formula  symmetry  measured  functional  double refraction  refractive index n
Ca₂Mg₂(CN₂)N₂  R3̄m  -  HSE06, of the electrons alone, at long wavelengths  0.216  2.025
BaTa2O6  C2/m  -  r2SCANh, of the electrons alone, at long wavelengths  0.144  1.879
delafossite LuAgO2  R-3m  -  r2SCANh, of the electrons alone, at long wavelengths  0.064  2.124
HfSnO4  Pmc21  -  PBE0, of the electrons alone, at long wavelengths  0.240  1.891
Re₂GaAlSi₂  P4mm  -  HSEsol, of the electrons alone, at long wavelengths  0.228  4.027
double perovskite Ca₃WO₆  -  -  r2SCANh, of the electrons alone, at long wavelengths  0.035  1.966
scheelite-type PbWO₄  I4₁/a  size of the birefringence = 0.08 (stolzite, at 589 nm), refractive index = 2.16 (tetragonal)  r2SCANh, of the electrons alone, at long wavelengths  0.056  2.095